## C₂₆H₁₂F₂N₂O₄ (P2₁/c), under 0.5 GPa
rVV10 results
remark: doubtful: the cell isn't fully relaxed
calculated lowest direct band-gap energy E_dir: 1.423 eV

## Au4 Ge1 Zn4 (I4/mmm)
r²SCAN results
near-Fermi-level density of states (DOS, window half-width ≈ 0.2 eV): 0.271 states/eV per atom
elastic stiffness constant C11: 122.2 GPa
elastic stiffness constant C12: 130.3 GPa
elastic stiffness constant C13: 104.0 GPa
elastic stiffness constant C33: 131.8 GPa
elastic stiffness constant C44: -0.72 GPa

## S1 Se1 Si1 (Pbcm), Pbcm ordering, 33% unlike pairs
rev-vdW-DF2 results
remark: doubtful: it relaxed to a cell whose proportions differ from the given one's by over 8%
mean atomic volume: 25.8 Å³/atom

## YHf2NbO8 (I-4m2)
HSE results
calculated VBM–CBM gap: 4.25 eV

## Ca1 P4 (P2₁/c)
vdW-DF3-opt1 results
remark: doubtful: the gap is so narrow that the bands may be inverted
effective mass of electrons: 0.76 m₀

## RbI (R3m)
r²SCAN results
effective mass of electrons: 0.35 m₀
experiment: RbI (Fm-3m): electron mass 0.72 m_e (polaron mass, low temperature, cyclotron resonance)

## Ca1 P4 Sr1 (C2)
DFT-LDA results
remark: doubtful: the k-mesh, or the interpolation on it, may be too coarse
near-Fermi-level density of states (DOS, window half-width ≈ 0.2 eV): 0.290 states/eV per atom

## In4 S3 Se5 (Cm), Cm ordering, 40% unlike pairs
rVV10 results
formation energy per atom: -0.40 eV per atom

## Nb2 Pt3 S8 (P3̄m1)
PET-MAD-S 1.6+D3(BJ) (machine-learned potential) results
minimum optical phonon frequency ω_min at the Γ point (imaginary modes negative): 55.60 cm⁻¹

## Hg1 Se1 Te4 Zn4 (I4mm)
HSE results
formation energy per atom: -0.30 eV per atom

## Ge1 Mg2 N4 Si1 (I4̄2m)
PET-OMat-S (machine-learned potential) results
remark: without LO-TO splitting
ω_max(Γ): 747 cm⁻¹

## Br3 Rb1 (R3̄m)
WC results
elastic stiffness constant C11: 10.91 GPa
elastic stiffness constant C12: 11.51 GPa
elastic stiffness constant C13: 10.54 GPa
elastic stiffness constant C33: 19.14 GPa
elastic stiffness constant C44: -0.46 GPa